Calculated properties

## C49 TiSi2 in Cmcm, (001) surface, 8.9 Å film
DFT (PBEsol) results
average distance from each atom to its closest neighbor: 2.465 Å
separation of the film's two opposite outermost atomic planes: 7.339 Å
closest atom–atom distance: 2.367 Å

## CeZnSbO in No. 129, (100) face, 4.1 Å slab
DFT (PBEsol) results
average distance from each atom to its closest neighbor: 2.419 Å
separation of the film's two opposite outermost atomic planes: 3.279 Å
closest atom–atom distance: 2.218 Å

## RbO in No. 71, (100) face, 10.4 Å slab
DFT (r2SCAN) results
average distance from each atom to its closest neighbor: 2.150 Å
separation of the film's two opposite outermost atomic planes: 8.283 Å
closest atom–atom distance: 1.515 Å

## Zr2CSn MAX phase, (11-20) face, 5.0 Å slab
DFT (PBEsol) results
average distance from each atom to its closest neighbor: 2.382 Å
separation of the film's two opposite outermost atomic planes: 3.190 Å
closest atom–atom distance: 2.149 Å

## NiSb2 in No. 58, (010) face, 9.6 Å slab
DFT (PBE) results
average distance from each atom to its closest neighbor: 2.519 Å
separation of the film's two opposite outermost atomic planes: 8.117 Å
closest atom–atom distance: 2.478 Å

## InGa2ScN4 in No. 156, (11-20) face, 6.7 Å slab
DFT (PBEsol) results
average distance from each atom to its closest neighbor: 1.945 Å
separation of the film's two opposite outermost atomic planes: 5.403 Å
closest atom–atom distance: 1.845 Å

## GeBiSbTe4 in Cm, sheet, 2 layers
rev-vdW-DF2 results
average distance from each atom to its closest neighbor: 2.979 Å
height difference Δz between the highest and lowest atoms: 25.25 Å
mean interlayer d-spacing: 14.04 Å

## TiRuO4 in No. 65, (010) face, 10.0 Å slab
DFT (PBE) results
average distance from each atom to its closest neighbor: 1.922 Å
separation of the film's two opposite outermost atomic planes: 9.203 Å
closest atom–atom distance: 1.822 Å

## Au3Cd2 in No. 12, (001) face, 9.5 Å slab
DFT (PBEsol) results
average distance from each atom to its closest neighbor: 2.754 Å
separation of the film's two opposite outermost atomic planes: 7.851 Å
closest atom–atom distance: 2.721 Å

## CoPd in No. 166, (10-10) face, 6.2 Å slab
DFT (PBE) results
average distance from each atom to its closest neighbor: 2.486 Å
separation of the film's two opposite outermost atomic planes: 5.114 Å
closest atom–atom distance: 2.382 Å

## MgCdZn2Te4 in No. 8, (010) face, 11.2 Å slab
DFT (PBE) results
average distance from each atom to its closest neighbor: 2.689 Å
separation of the film's two opposite outermost atomic planes: 9.512 Å
closest atom–atom distance: 2.609 Å

## InAl2P2As in Imm2, (010) surface, 12.0 Å film
DFT (PBEsol) results
average distance from each atom to its closest neighbor: 2.402 Å
separation of the film's two opposite outermost atomic planes: 10.67 Å
closest atom–atom distance: 2.350 Å

## Bi2Te3-type In2Te3 in R-3m, sheet, 1 layer
PBE+D3(BJ) results
average distance from each atom to its closest neighbor: 2.931 Å
height difference Δz between the highest and lowest atoms: 7.074 Å
lattice parameter a: 4.203 Å

## MoSi2-type Au2Al in No. 139, (110) face, 9.4 Å slab
DFT-LDA results
average distance from each atom to its closest neighbor: 2.711 Å
separation of the film's two opposite outermost atomic planes: 7.108 Å
closest atom–atom distance: 2.708 Å

## TaNbGa6 in No. 67, (110) face, 4.6 Å slab
DFT (PBE) results
average distance from each atom to its closest neighbor: 2.597 Å
separation of the film's two opposite outermost atomic planes: 3.184 Å
closest atom–atom distance: 2.492 Å

## HfTi3N2 in No. 38, (010) face, 7.0 Å slab
DFT (PBEsol) results
average distance from each atom to its closest neighbor: 2.052 Å
separation of the film's two opposite outermost atomic planes: 5.986 Å
closest atom–atom distance: 1.984 Å